DFT results

InTe-II; r²SCAN; work of adhesion to SrTiO3(001) (r2SCAN) 0.18 J/m2; W_adh/(2γ_film) on SrTiO3(001) calculated with r²SCAN 0.45